Computed values

1. trigonal ordered Cd0.5Hg0.5Te in P3m1, #156: GGA-PBEsol cell length a 4.593 angstrom, lattice constant c 7.525 angstrom, theoretical density 6.864 g/cm^3, mean NN distance 2.814 angstrom, d_min(Te–first shell) 2.810 angstrom, maximum first-shell bond length around tellurium 2.823 angstrom